According to r2SCAN meta-GGA, Fe2CoNi4 [I4/mmm] has a DOS near EF (about ±0.2 eV) of 0.931 states/eV per atom, a DOS spin polarization near EF of -69.07 % and a largest single-site spin moment (m_max) of 2.895 μ_B.
According to AM05, Ca2Cu4AlGe3 [C222] has a DOS near EF (about ±0.4 eV) of 0.385 states/eV per atom.